Computed values

Compound & Symmetry & System & Method & Remark & Result \\
\hline
RbKCl2 & R-3m & - & GLLB-SC & - & calculated band gap 9.71 eV \\
monoclinic Cu2CdSnSe3Te & Cm, monoclinic & -1.5% biaxial strain in the (010) plane & HSE06 & - & V/N 25.7 Å3/atom \\
Ag3Cd2BiO6 & C2/m & -1% biaxial strain in the (010) plane & MACE-MPA-0 (machine-learned potential) & without LO-TO splitting & highest Γ-point phonon frequency 528 cm^-1 \\
orthorhombic InGaS3 & Cmc21, orthorhombic & -2% uniaxial strain along [100] & rVV10 & without LO-TO splitting & highest Γ-point phonon frequency 361 cm^-1 \\
rhombohedral KNa2BiBr6 & R3, rhombohedral & - & LDA & - & Debye characteristic temperature from elastic data 115.9 K \\
MgY4Se7 & Cm & +3% uniaxial strain along [010], other dimensions held & HSE06 & - & calculated band gap 1.51 eV \\
rhombohedral SrGeF6 & R-3, rhombohedral & - & HSE06 & - & average electron effective mass 0.61 m₀ \\
B6Ge & R-3m & - & PBEsol & - & elastic stiffness coefficient c33 238.7 GPa; elastic stiffness coefficient c44 45.24 GPa; ν (Hill average) 0.298; longitudinal sound speed in the polycrystalline material 8.748 km/s; vt (polycrystal) 4.694 km/s; Debye characteristic temperature from elastic data 739.3 K \\
BiAsSe3 & R3m & at 3 GPa & LDA & without LO-TO splitting & highest Γ-point phonon frequency 224 cm^-1 \\
tetragonal ScHfO & P4/nmm, tetragonal & - & PBEsol & - & B0 149 GPa \\
Ba2CdF6 & P-3m1 & - & PBEsol & - & B0 70 GPa \\
cubic Ba2ScRuO6 & Fm-3m, cubic & - & PBEsol & not the ground state & V/N 13.2 Å3/atom \\
KGaSiS4 & I-4 & - & HSE06 & - & calculated Eg^dir 4.448 eV; harmonic mean of the directional hole effective masses 1.788 m₀; arithmetic mean of the Voigt and Reuss shear moduli 15.38 GPa; polycrystalline Young's modulus (Hill) 38.83 GPa; elastic stiffness coefficient c11 58.67 GPa; elastic stiffness coefficient c12 15.23 GPa \\
monoclinic Ga2TeSSe & Cc, monoclinic & - & r2SCAN & - & E_f -0.62 eV atom⁻¹ \\
tetragonal LiCa2NS & P4/mmm, tetragonal & - & r2SCAN & - & onset of the high-absorption region (α ≥ 10/μm) 3.062 eV; reflectance (589 nm) 18.67 %; RI at 589 nm 2.519; k (589 nm) 0.074; RI at 193 nm 1.933; k (193 nm) 1.334 \\
tetragonal Lu2ZrInO & P4/mmm, tetragonal & - & PBEsol & - & elastic stiffness coefficient c33 140.7 GPa; elastic stiffness coefficient c44 35.95 GPa; polarization-averaged intraband plasma energy 3.865 eV; unscreened plasma energy in the basal plane 3.970 eV; Drude plasma energy ħω_p along the c axis 3.646 eV; direction-averaged resistivity scaling figure of merit (ρ0λ) 15.13 10⁻¹⁶ Ω m² \\